First-principles data

Q: What does PBE0-D3(BJ)//ωB97X-D3(BJ) give for the gas-phase dissociative electron attachment e⁻ + Co(CO)2(NO)(NCMe) → Co(CO)2(NO)⁻ + MeCN (NCMe: acetonitrile) (remark: not checked against measurements)?
A: The 0 K thermochemical threshold energy is -0.80 eV.

Q: What does DD-PBE0 give for oxygen vacancy in low-density amorphous InGaZnO₄ (5.24 g/cm³) (realization no. 7 of the 168-atom cell) (remark: a learned potential made the glass; not checked against measurements; corrected for the glass's own relaxation; a lower path may be missing)?
A: The activation energy for long-range migration out of the deepest trap site, charge +2 is 1.52 eV.

Q: What does HSE06 ΔSCF on r2SCAN+rVV10 geometries give for an O atom (in C5H8O2; bonded to C, and to Si of the surface; accepting an H bond from O) of reacted acetylacetone (enol) (inserted into a surface Si-Si bond) on Si(100)-(2×1) with every dimer capped by one NH₂ and one H, the NH₂ groups aligned on one side of the row (at a coverage of 0.85/nm²) (remark: other products may be lower)?
A: The BE(O 1s) relative to E_vac of the surface prior to adsorption (single-line experimental calibration) is 535.85 eV.

Task: estimate the RPBE + harmonic transition-state theory on rescaled r2SCAN geometries and vibrations result for Ar migration by the interstitial mechanism in RuAl in Pm-3m (remark: not checked against measurements; the small cell strains the interstitial, raising its energy; the small cell strains the saddle, raising its energy; the barrier differs much at the rougher settings that chose the path; rough, as the barrier is comparable to kT; most of the impurity would be trapped at vacancies, so a measured diffusivity would be lower).
Answer: log10 of the diffusion coefficient in m²/s at 100 °C -9.6, log10 of the diffusion coefficient in m²/s at 400 °C -8.4, log10 of the diffusion coefficient in m²/s at 800 °C -7.9, activation energy for diffusion from the Arrhenius slope at 400 °C 0.19 eV and common logarithm of the diffusion frequency factor D₀ in m²/s at 400 °C -7.0

Task: estimate the rev-vdW-DF2 on r2SCAN+rVV10 geometries result for In single atom on pristine 1T-phase ZrS₂ monolayer, free-standing (remark: not checked against measurements; may not be converged).
Answer: penetration barrier through the sheet from the landing site 4.93 eV

Task: estimate the harmonic transition-state theory on RPBE//rev-vdW-DF2 result for AlHCl(a) → AlCl(a) + H(a) on the W(110) facet (remark: no saddle, as the path falls straight to the products).
Answer: log10 of the forward rate coefficient in s⁻¹ at 200 °C 12.2, log10 of the forward rate coefficient in s⁻¹ at 300 °C 12.2, log10 of the forward rate coefficient in s⁻¹ at 400 °C 12.3 and lg(k_rev/s⁻¹) at 300 °C, site-normalised, unit coverages 10.8

Task: estimate the ωB97X-D3(BJ) result for the gas-phase complex formed between WCl₅ and Si(NH₂)₄ before they react to yield W(NHSi(NH₂)₃)Cl₄ and HCl (doublet; second reactant: a molecular model of an amino group; surface modeled: silicon nitride).
Answer: entropy relative to the separated reactants at 298 K and 1 bar -171.2 J/(mol K), Hirshfeld fragment charge (first reactant) -0.22 e and spin density summed over the first reactant's atoms 0.98

Task: estimate the transition-state theory with Eckart tunneling on CCSD(T)//ωB97X-D3(BJ) result for the gas-phase formation of Al(CH₃)₂(OOH) and CH₄ from Al(CH₃)₃ and H₂O₂ by protonolysis (remark: the same calculation in ωB97M-V missed its lab check on rates; overstated, as the saddle lies below the reactants).
Answer: log10(k∞/cm³ molecule⁻¹ s⁻¹) at 100 °C -13.7, log10(k∞/cm³ molecule⁻¹ s⁻¹) at 200 °C -13.7, log10(k∞/cm³ molecule⁻¹ s⁻¹) at 300 °C -13.6 and log10(k∞/cm³ molecule⁻¹ s⁻¹) at 400 °C -13.5

Q: What does ωB97X-D3(BJ) give for gaseous RuMeCl⁻ (quartet, anion of: chloro(methyl)ruthenium)?
A: The zero-point vibrational energy is 0.930 eV, the lowest harmonic frequency is 25 1/cm and the maximum harmonic vibrational wavenumber is 3072 1/cm.

Task: estimate the rev-vdW-DF2 result for the band of the up-and-down vibration of H bonded to three Co (mixed with the in-plane vibration of H bonded to three Co; 16 modes per cell) on Co(0001), with a full layer of H in fcc hollows (0.8 nm² cell) (remark: not checked against measurements).
Answer: infrared intensity per cell for polarization perpendicular to the surface 0.0 km/mol

Q: What does r²SCAN give for Sc-site S at the commensurate Al₃Sc(111)/TiN(111) heterointerface, Ti-terminated on the TiN side (area per solute 0.87 nm², supercell with 1:4 surface cells, rotation angle 0°, in-plane strains in TiN of -3.4% and -3.4%) (remark: not checked against measurements; an idealized interface, with no sites tried inside the TiN; the conductor would break within itself first)?
A: The free-surface segregation energy E_seg^FS (solute on the TiN fracture surface, referenced to a substitutional site in bulk Al₃Sc, negative if bound) is -3.72 eV.

Task: estimate the r2SCAN+rVV10 result for HfO₂:Sc (18.8 cat%) in the monoclinic P21/c phase with compensating V_O on 4.69% of sites (zero external stress, random alloy modelled by one Hf₂₆Sc₆O₆₁ SQS).
Answer: lattice parameter β of the monoclinic cell 99.5 ° and volume per cation site 34.20 Å3

Q: What does HSE give for an In atom (bonded to 3 O at 2.14 to 2.25 Å and 2 As at 2.66 to 2.91 Å; at the interface) in a stack of Al₂O₃ on the In-terminated (001) face of InAs (remark: one small model of the interface)?
A: The ground-state intrinsic atomic orbital charge q_IAO of In is 0.91 e.

Q: What does HSE give for interstitial Zn in alpha-quartz SiO2 in P3221 (in the lowest form on its migration path) (remark: a rival form or path lies close; not checked against measurements)?
A: The lowest principal value of the force dipole tensor at defect charge q = 0 (positive when it dilates the crystal) is 0.6 eV, the middle principal value of the elastic dipole tensor Pij at q = 0 (positive = expands the crystal) is 3.9 eV and the maximum eigenvalue of the elastic dipole tensor Pij for q = 0 (positive = expansive) is 11.3 eV.

Q: What does LDA give for Hf₀.₅Zr₀.₅O₂ in space group Pca2₁ (No. 29) ((011) film, in-plane biaxial strain -1%, a single quasi-random Hf₁₆Zr₁₆O₆₄ configuration) (remark: not checked against measurements)?
A: The mean static dielectric constant at fixed strain is 22.2, the out-of-plane static dielectric constant at fixed strain is 23.7, the mean optical dielectric constant is 5.34, the long-axis (a) static dielectric constant, strain-clamped is 19.4, the clamped static relative permittivity along b is 24.6 and the static dielectric tensor component ε33 at fixed strain, with 3 along the polar axis c is 22.5.

Q: What does transition-state theory on optB88-vdW//r2SCAN+rVV10 give for the reaction Mo(cht)(CO)3 → Mo(cht)(CO)2* + CO* (Mo(cht)(CO)3 = tricarbonyl(cycloheptatriene)molybdenum) at a full inhibitor layer of 3-hexyne (bound by hexyne → C6H9* + ½ H2; 3.3 per nm²) on bare Mo(110) (1.54 nm² cell, gas at 10 Pa) (remark: not checked against measurements; a spectator ligand has slipped on or left its metal; an unconfirmed saddle; with estimated vibrations)?
A: The log10 of the site-normalized net reaction rate in s⁻¹ at 150 °C, with competing channels neglected is -22.4, the log10 of the site-normalized net reaction rate in s⁻¹ at 250 °C, with competing channels neglected is -18.9 and the log10 of the site-normalized net reaction rate in s⁻¹ at 350 °C, with competing channels neglected is -16.6.

Q: What does r2SCAN+rVV10 give for a single H adatom on bare θ-TaN(0001), ending in Ta (remark: not checked against measurements; the program warned about an electronic state; the slab's magnetism may be an artefact)?
A: The E_ads (vs. isolated atom, negative = bound) is -3.803 eV.

Task: estimate the ωB97M-V//ωB97X-D3(BJ) result for the gas-phase dissociation RhCl(OH)⁺ → Rh(OH)⁺ + Cl (remark: not checked against measurements; a ground state's spin is unsure).
Answer: reaction energy for dissociation at 0 K 2.05 eV

Task: estimate the PBEsol on rescaled r2SCAN geometries result for a freestanding 0.43-nm-diameter nanowire oriented along the [110] direction of zirconium nitride in Fm3̄m (longitudinal transport at 300 K, one 4-atom Zr₂N₂ unit per period) (remark: not checked against measurements).
Answer: conductance in the ballistic limit (Fermi energy shifted by -0.2 eV) 1.01 G₀, conductance in the ballistic limit (Fermi energy shifted by -0.1 eV) 0.619 G₀, conductance in the ballistic limit (Fermi energy shifted by +0.1 eV) 0.449 G₀ and conductance in the ballistic limit (Fermi energy shifted by +0.2 eV) 0.987 G₀

Task: estimate the r2SCAN-D4//ωB97X-D3(BJ) result for the gas-phase dissociative electron attachment e⁻ + Ru(EtCp)Me → Ru(EtCp)⁻ + CH3 (remark: not checked against measurements; a ground state's spin is unsure).
Answer: 0 K thermochemical threshold energy 2.28 eV

Q: What does transition-state theory on rev-vdW-DF2//r2SCAN+rVV10 give for the reaction O-H* + Hf(NMe2)4 → O-Hf(NMe2)3* + HNMe2 (Hf(NMe2)4 = tetrakis(dimethylamido)hafnium) at a full inhibitor layer of bis(dimethylamino)dimethylsilane (bound by SiMe2(NMe2)2 + H* → SiC4H12N* + C2H7N; 2.0 per nm²), less one molecule per cell, on beta-Si₃N₄ (0001) with 6.0 OH and 6.0 NH groups per nm² (A = 1.50 nm², P = 10 Pa) (remark: not checked against measurements; an unconfirmed saddle; the separated products may be too high; the slab has a lower form; with estimated vibrations)?
A: The log10 of the site-normalized net reaction rate in s⁻¹ at 150 °C, with competing channels neglected is 4.1, the log10 of the site-normalized net reaction rate in s⁻¹ at 250 °C, with competing channels neglected is 4.1 and the log10 of the site-normalized net reaction rate in s⁻¹ at 350 °C, with competing channels neglected is 3.6.

Task: estimate the HSE06-D3//r2SCAN+rVV10 result for CF2 adsorbed on amorphous Al2O3 with 7.2 OH per nm² (coverage 0.90 per nm², intact) (remark: not checked against measurements; one small patch, and a learned potential made the glass; the surface is metastable, as it has a lower form; at best metastable, as a reacted form is lower in r2SCAN+rVV10; a bond of the surface opens).
Answer: adsorption energy, negative when adsorption is favourable -1.26 eV

Q: What does PBE0-D3(BJ) on r2SCAN+rVV10 geometries give for one H2 molecule in hydrogenated a-C containing 36 atom % H (C₉₆H₅₄ supercell) (lowest-energy site in one cell, centered 2.41 Å from the nearest atom of the pristine glass, shortest H–H contact 2.23 Å) (remark: not checked against measurements; the glass is a bond-switching model)?
A: The dissolution energy (referenced to the free gas, negative if favorable) is -0.12 eV.

Task: estimate the LAK on r2SCAN geometries result for a Ga atom (bonded to 4 O; 3.01 Å from the defect) at interstitial H (charge +1; as a hydroxyl; nearest metals Ga at 2.5 Å, Ga at 2.6 Å, Ga at 2.9 Å, Ga at 3.0 Å and Ga at 3.3 Å) in glassy Ga₂O₃ (remark: such values missed their lab check; a learned potential made the glass).
Answer: nuclear quadrupole coupling constant C_Q of ⁷¹Ga 11.0 MHz